Simulation summary

r2SCAN+rVV10 shifted to the HSE06 gap run on CsH4K2Rb (I4/mmm) finished: direct absorption edge (α = 1 μm⁻¹) = 3.43 eV, computed onset–gap separation (E_onset − E_gap) = 0.12 eV, direct absorption edge (α = 10 μm⁻¹) = 4.13 eV, direct absorption coefficient at 589 nm = 0.00 per μm, ideal solar cell efficiency for a 0.5 μm thick absorber with direct absorption only = 1.6 %
r2SCAN shifted to the HSE06 gap run on LiO4PrTi (P4/nmm) (remark: 4f levels left out) finished: direct absorption edge (α = 1 μm⁻¹) = 4.37 eV, computed onset–gap separation (E_onset − E_gap) = 0.32 eV, direct absorption edge (α = 10 μm⁻¹) = 5.31 eV, direct absorption coefficient at 589 nm = 0.00 per μm, ideal solar cell efficiency for a 0.5 μm thick absorber with direct absorption only = 0.0 %
r2SCAN shifted to the HSE06 gap run on F11Ge2Sr (Ima2) finished: direct absorption edge (α = 1 μm⁻¹) = 3.22 eV, computed onset–gap separation (E_onset − E_gap) = 0.48 eV, direct absorption edge (α = 10 μm⁻¹) = 3.34 eV, direct absorption coefficient at 589 nm = 0.00 per μm, ideal solar cell efficiency for a 0.5 μm thick absorber with direct absorption only = 3.6 %
r2SCAN+rVV10 shifted to the HSE06 gap run on C10H15N3O4 (Pc) finished: direct absorption edge (α = 1 μm⁻¹) = 2.83 eV, computed onset–gap separation (E_onset − E_gap) = 0.22 eV, direct absorption edge (α = 10 μm⁻¹) = 2.83 eV, direct absorption coefficient at 589 nm = 0.00 per μm, ideal solar cell efficiency for a 0.5 μm thick absorber with direct absorption only = 4.8 %
r2SCAN shifted to the HSE06 gap run on AgF6LiPt (P-31c) finished: direct absorption edge (α = 1 μm⁻¹) = 3.63 eV, computed onset–gap separation (E_onset − E_gap) = 0.09 eV, direct absorption edge (α = 10 μm⁻¹) = 3.69 eV, direct absorption coefficient at 589 nm = 0.00 per μm, ideal solar cell efficiency for a 0.5 μm thick absorber with direct absorption only = 0.8 %
r2SCAN+rVV10 shifted to the HSE06 gap run on ClCsF2Tl2 (P21/m) finished: direct absorption edge (α = 1 μm⁻¹) = 4.42 eV, computed onset–gap separation (E_onset − E_gap) = 0.37 eV, direct absorption edge (α = 10 μm⁻¹) = 4.49 eV, direct absorption coefficient at 589 nm = 0.00 per μm, ideal solar cell efficiency for a 0.5 μm thick absorber with direct absorption only = 0.0 %
r2SCAN+rVV10 shifted to the HSE06 gap run on (H3O)Al(H5O2)F5·2H2O (Pc) finished: direct absorption edge (α = 1 μm⁻¹) = 8.73 eV, computed onset–gap separation (E_onset − E_gap) = 0.25 eV, direct absorption edge (α = 10 μm⁻¹) = 9.74 eV, direct absorption coefficient at 589 nm = 0.00 per μm, ideal solar cell efficiency for a 0.5 μm thick absorber with direct absorption only = 0.0 %
r2SCAN shifted to the HSE06 gap run on Bi2F8Sn (C2/m) finished: direct absorption edge (α = 1 μm⁻¹) = 5.67 eV, computed onset–gap separation (E_onset − E_gap) = 0.37 eV, direct absorption edge (α = 10 μm⁻¹) = 5.86 eV, direct absorption coefficient at 589 nm = 0.00 per μm, ideal solar cell efficiency for a 0.5 μm thick absorber with direct absorption only = 0.0 %
r2SCAN shifted to the HSE06 gap run on Mg5Si2O8F2 (P21/c) finished: direct absorption edge (α = 1 μm⁻¹) = 7.56 eV, computed onset–gap separation (E_onset − E_gap) = 0.53 eV, direct absorption edge (α = 10 μm⁻¹) = 8.18 eV, direct absorption coefficient at 589 nm = 0.00 per μm, ideal solar cell efficiency for a 0.5 μm thick absorber with direct absorption only = 0.0 %
r2SCAN shifted to the HSE06 gap run on Ca(IO3)2·H2O (P21/c) finished: direct absorption edge (α = 1 μm⁻¹) = 5.18 eV, computed onset–gap separation (E_onset − E_gap) = 0.07 eV, direct absorption edge (α = 10 μm⁻¹) = 5.61 eV, direct absorption coefficient at 589 nm = 0.00 per μm, ideal solar cell efficiency for a 0.5 μm thick absorber with direct absorption only = 0.0 %
r2SCAN+rVV10 shifted to the HSE06 gap run on GeS3Si (P21/c) finished: direct absorption edge (α = 1 μm⁻¹) = 3.18 eV, computed onset–gap separation (E_onset − E_gap) = 0.29 eV, direct absorption edge (α = 10 μm⁻¹) = 3.78 eV, direct absorption coefficient at 589 nm = 0.00 per μm, ideal solar cell efficiency for a 0.5 μm thick absorber with direct absorption only = 3.5 %
r2SCAN shifted to the HSE06 gap run on Na2CaHfH8 (I-4) finished: direct absorption edge (α = 1 μm⁻¹) = 4.11 eV, computed onset–gap separation (E_onset − E_gap) = 0.61 eV, direct absorption edge (α = 10 μm⁻¹) = 4.29 eV, direct absorption coefficient at 589 nm = 0.00 per μm, ideal solar cell efficiency for a 0.5 μm thick absorber with direct absorption only = 0.0 %
r2SCAN shifted to the HSE06 gap run on F5LuRa (C2/c) finished: direct absorption edge (α = 1 μm⁻¹) = 9.27 eV, computed onset–gap separation (E_onset − E_gap) = 0.26 eV, direct absorption edge (α = 10 μm⁻¹) = 10.12 eV, direct absorption coefficient at 589 nm = 0.00 per μm, ideal solar cell efficiency for a 0.5 μm thick absorber with direct absorption only = 0.0 %
r2SCAN shifted to the HSE06 gap run on K3Ba2OsO6 (C2/m) finished: direct absorption edge (α = 1 μm⁻¹) = 2.91 eV, computed onset–gap separation (E_onset − E_gap) = 0.16 eV, direct absorption edge (α = 10 μm⁻¹) = 2.98 eV, direct absorption coefficient at 589 nm = 0.00 per μm, ideal solar cell efficiency for a 0.5 μm thick absorber with direct absorption only = 3.4 %
r2SCAN+U shifted to the HSE06 gap run on CrF8Li2Tl (Cmmm) finished: direct absorption edge (α = 1 μm⁻¹) = 4.37 eV, computed onset–gap separation (E_onset − E_gap) = 0.92 eV, direct absorption edge (α = 10 μm⁻¹) = 6.26 eV, direct absorption coefficient at 589 nm = 0.00 per μm, ideal solar cell efficiency for a 0.5 μm thick absorber with direct absorption only = 0.0 %
r2SCAN+U shifted to the HSE06 gap run on LaCoTeO6 (P312) finished: direct absorption edge (α = 1 μm⁻¹) = 4.62 eV, computed onset–gap separation (E_onset − E_gap) = 0.13 eV, direct absorption edge (α = 10 μm⁻¹) = 4.83 eV, direct absorption coefficient at 589 nm = 0.00 per μm, ideal solar cell efficiency for a 0.5 μm thick absorber with direct absorption only = 0.0 %
r2SCAN shifted to the HSE06 gap run on F6KScSn (P3) finished: direct absorption edge (α = 1 μm⁻¹) = 6.01 eV, computed onset–gap separation (E_onset − E_gap) = 0.23 eV, direct absorption edge (α = 10 μm⁻¹) = 6.04 eV, direct absorption coefficient at 589 nm = 0.00 per μm, ideal solar cell efficiency for a 0.5 μm thick absorber with direct absorption only = 0.0 %
r2SCAN+rVV10 shifted to the HSE06 gap run on YbBr2 (Pbcn) finished: direct absorption edge (α = 1 μm⁻¹) = 3.44 eV, computed onset–gap separation (E_onset − E_gap) = 0.25 eV, direct absorption edge (α = 10 μm⁻¹) = 3.81 eV, direct absorption coefficient at 589 nm = 0.00 per μm, ideal solar cell efficiency for a 0.5 μm thick absorber with direct absorption only = 1.9 %
r2SCAN shifted to the HSE06 gap run on AlCa2GaO5 (Ima2) finished: direct absorption edge (α = 1 μm⁻¹) = 5.21 eV, computed onset–gap separation (E_onset − E_gap) = 0.73 eV, direct absorption edge (α = 10 μm⁻¹) = 5.94 eV, direct absorption coefficient at 589 nm = 0.00 per μm, ideal solar cell efficiency for a 0.5 μm thick absorber with direct absorption only = 0.0 %
r2SCAN+rVV10 shifted to the HSE06 gap run on BrFr2I (R-3m) finished: direct absorption edge (α = 1 μm⁻¹) = 4.64 eV, computed onset–gap separation (E_onset − E_gap) = 0.04 eV, direct absorption edge (α = 10 μm⁻¹) = 5.49 eV, direct absorption coefficient at 589 nm = 0.00 per μm, ideal solar cell efficiency for a 0.5 μm thick absorber with direct absorption only = 0.0 %
r2SCAN shifted to the HSE06 gap run on Ac2O2Te (I4/mmm) finished: direct absorption edge (α = 1 μm⁻¹) = 3.08 eV, computed onset–gap separation (E_onset − E_gap) = 0.14 eV, direct absorption edge (α = 10 μm⁻¹) = 3.40 eV, direct absorption coefficient at 589 nm = 0.00 per μm, ideal solar cell efficiency for a 0.5 μm thick absorber with direct absorption only = 3.5 %
r2SCAN+rVV10 shifted to the HSE06 gap run on C7H8ClN3O4 (Cc) finished: direct absorption edge (α = 1 μm⁻¹) = 3.10 eV, computed onset–gap separation (E_onset − E_gap) = 0.00 eV, direct absorption edge (α = 10 μm⁻¹) = 3.11 eV, direct absorption coefficient at 589 nm = 0.00 per μm, ideal solar cell efficiency for a 0.5 μm thick absorber with direct absorption only = 3.4 %
r2SCAN+U+rVV10 shifted to the HSE06 gap run on Cl6CrFr2Li (P-3m1) finished: direct absorption edge (α = 1 μm⁻¹) = 4.41 eV, computed onset–gap separation (E_onset − E_gap) = 0.15 eV, direct absorption edge (α = 10 μm⁻¹) = 4.69 eV, direct absorption coefficient at 589 nm = 0.00 per μm, ideal solar cell efficiency for a 0.5 μm thick absorber with direct absorption only = 0.0 %
r2SCAN+U shifted to the HSE06 gap run on KVOF3 (Pnma) finished: direct absorption edge (α = 1 μm⁻¹) = 4.37 eV, computed onset–gap separation (E_onset − E_gap) = 0.00 eV, direct absorption edge (α = 10 μm⁻¹) = 6.88 eV, direct absorption coefficient at 589 nm = 0.00 per μm, ideal solar cell efficiency for a 0.5 μm thick absorber with direct absorption only = 0.0 %
r2SCAN+U shifted to the HSE06 gap run on tungsten bronze-type CeK2O15Ta5 finished: direct absorption edge (α = 1 μm⁻¹) = 5.16 eV, computed onset–gap separation (E_onset − E_gap) = 2.41 eV, direct absorption edge (α = 10 μm⁻¹) = 5.42 eV, direct absorption coefficient at 589 nm = 0.00 per μm, ideal solar cell efficiency for a 0.5 μm thick absorber with direct absorption only = 1.6 %
r2SCAN shifted to the HSE06 gap run on BaZnSnF6 (P3) finished: direct absorption edge (α = 1 μm⁻¹) = 5.76 eV, computed onset–gap separation (E_onset − E_gap) = 0.32 eV, direct absorption edge (α = 10 μm⁻¹) = 5.79 eV, direct absorption coefficient at 589 nm = 0.00 per μm, ideal solar cell efficiency for a 0.5 μm thick absorber with direct absorption only = 0.0 %
r2SCAN shifted to the HSE06 gap run on C2O6RhTl (R-3) finished: direct absorption edge (α = 1 μm⁻¹) = 3.77 eV, computed onset–gap separation (E_onset − E_gap) = 0.20 eV, direct absorption edge (α = 10 μm⁻¹) = 4.05 eV, direct absorption coefficient at 589 nm = 0.00 per μm, ideal solar cell efficiency for a 0.5 μm thick absorber with direct absorption only = 0.4 %
r2SCAN shifted to the HSE06 gap run on Pr3Si6N11 (P4bm) (remark: 4f levels left out) finished: direct absorption edge (α = 1 μm⁻¹) = 4.40 eV, computed onset–gap separation (E_onset − E_gap) = 0.33 eV, direct absorption edge (α = 10 μm⁻¹) = 4.69 eV, direct absorption coefficient at 589 nm = 0.00 per μm, ideal solar cell efficiency for a 0.5 μm thick absorber with direct absorption only = 0.0 %
r2SCAN+U shifted to the HSE06 gap run on CeZr2F11 (Ibam) finished: direct absorption edge (α = 1 μm⁻¹) = 5.07 eV, computed onset–gap separation (E_onset − E_gap) = 0.81 eV, direct absorption edge (α = 10 μm⁻¹) = 9.44 eV, direct absorption coefficient at 589 nm = 0.00 per μm, ideal solar cell efficiency for a 0.5 μm thick absorber with direct absorption only = 0.0 %
r2SCAN+rVV10 shifted to the HSE06 gap run on C11H18O3S2 (P21) finished: direct absorption edge (α = 1 μm⁻¹) = 5.23 eV, computed onset–gap separation (E_onset − E_gap) = 0.10 eV, direct absorption edge (α = 10 μm⁻¹) = 6.72 eV, direct absorption coefficient at 589 nm = 0.00 per μm, ideal solar cell efficiency for a 0.5 μm thick absorber with direct absorption only = 0.0 %
r2SCAN shifted to the HSE06 gap run on GdH3S3 (P63/m) finished: direct absorption edge (α = 1 μm⁻¹) = 3.34 eV, computed onset–gap separation (E_onset − E_gap) = 0.34 eV, direct absorption edge (α = 10 μm⁻¹) = 4.42 eV, direct absorption coefficient at 589 nm = 0.00 per μm, ideal solar cell efficiency for a 0.5 μm thick absorber with direct absorption only = 2.1 %
r2SCAN+rVV10 shifted to the HSE06 gap run on monoclinic Cl6K2Sn finished: direct absorption edge (α = 1 μm⁻¹) = 4.46 eV, computed onset–gap separation (E_onset − E_gap) = 0.33 eV, direct absorption edge (α = 10 μm⁻¹) = 4.86 eV, direct absorption coefficient at 589 nm = 0.00 per μm, ideal solar cell efficiency for a 0.5 μm thick absorber with direct absorption only = 0.0 %